DFT results

r2SCAN run on CaLa3Pt2 [Pmc2_1, No. 26] finished: L* = 78, CIELAB a* = 0.00, colour coordinate b* = 16, chroma C* = 16
r2SCAN run on SrPd2Si2 [I4/mmm] finished: L* = 80, CIELAB a* = 2, colour coordinate b* = 20, chroma C* = 20
r2SCAN run on Mg4RuIrSi2 [P-6m2, No. 187] finished: L* = 76, CIELAB a* = -2, colour coordinate b* = -2, chroma C* = 3
r2SCAN run on Ti5Ga2Al [I4/mmm, No. 139] finished: L* = 77, CIELAB a* = -1, colour coordinate b* = 3, chroma C* = 3